DFT results

Within PBEsol, CoPtNi (P3m1) is found to have an enthalpy of formation of 0.01 eV atom⁻¹.
Within PET-MAD-S 1.6 (machine-learned potential), Ag3AuIn4N4I4 (C2) is found to have an enthalpy of formation of 0.09 eV atom⁻¹.
Within PBE, InW3 (Fm-3m) is found to have an enthalpy of formation of 0.60 eV atom⁻¹.
Within PBEsol, a sheet of TaVSn4S2Se10 (remark: doubtful: it includes the strain energy of another functional's geometry) is found to have an enthalpy of formation of -0.44 eV atom⁻¹.
MoCr2Si6 (C222) was studied in MACE-MPA-0 (machine-learned potential), where its enthalpy of formation equals -0.37 eV atom⁻¹.
Within PBE, ordered HgSe0.4Te0.6 (R3m) is found to have an enthalpy of formation of -0.17 eV atom⁻¹.
Within r2SCAN, Ba4HfTiZr2O12 (I4/mmm) is found to have an enthalpy of formation of -3.62 eV atom⁻¹.
Pb3Hf2TiO9 (P3m1) was studied in SevenNet-0 (machine-learned potential), where its enthalpy of formation equals -2.51 eV atom⁻¹.